DFT results

a-Si$_3$N$_4$ with 4.3 NH$_2$/nm² and 4.3 NH/nm², reaction N-H* + HfCl4 → N-HfCl3* + HCl at a full inhibitor layer of benzotriazole (bound by benzotriazole + NH2* → C6H4N3* + NH3; 3.4 per nm²), A = 1.16 nm², P = 10 Pa by transition-state theory on ωB97M-V//r2SCAN+rVV10 (remark: not checked against measurements; from a constrained structure, not a true saddle; its edge-sharing tetrahedra may be unusually reactive; one patch of a glass that a learned potential made; the slab has a lower form; with estimated vibrations) → log10(k/s⁻¹) from the adsorbed state at 250 °C -5.9
amorphous SiO$_2$ film surface with an areal OH density of 4.1/nm², reaction O-H* + RuO4 → O-RuO3(OH)* at a full inhibitor layer of butyl(dimethylamino)dimethylsilane (bound by SiMe2(nBu)(NMe2) + H* → SiC6H15* + C2H7N; 2.1 per nm²), less one molecule per cell,, A = 1.45 nm², P = 10 Pa by transition-state theory on rev-vdW-DF2//r2SCAN+rVV10 (remark: not checked against measurements; one patch of a glass that a learned potential made; the slab has a lower form; with estimated vibrations) → log10(k/s⁻¹) from the adsorbed state at 250 °C -0.9
amorphous HfO2 with 6.7 OH per nm², reaction Hf(NMe2)4 → HfC8H24N4(H)* (in which the surface's O-H bond parts, with what it took from the surface in brackets; Hf(NMe2)4 = tetrakis(dimethylamido)hafnium) at a full inhibitor layer of 3-hexyne (bound by hexyne + H* → C6H11*; 2.5 per nm²), 1.19 nm² cell, gas at 10 Pa by transition-state theory on HSE06-D3(BJ)//r2SCAN+rVV10 (remark: not checked against measurements; one patch of a glass that a learned potential made; with estimated vibrations) → log10(k/s⁻¹) from the adsorbed state at 250 °C -0.8
bare Ru(0001), reaction [C5HF6O2]* + Ru(EtCp)2 → EtCp* + [C5HF6O2]Ru(EtCp)* (Ru(EtCp)2 = bis(ethylcyclopentadienyl)ruthenium) at a full inhibitor layer of hexafluoroacetylacetone (enol) (bound by Hhfac → C5HO2F6* + ½ H2; 2.5 per nm²), 1.57 nm² cell, gas at 10 Pa by transition-state theory on optB88-vdW//r2SCAN+rVV10 (remark: not checked against measurements; from a constrained structure, not a true saddle; its electronic state is in doubt; with estimated vibrations) → log10(k/s⁻¹) from the adsorbed state at 250 °C -43.6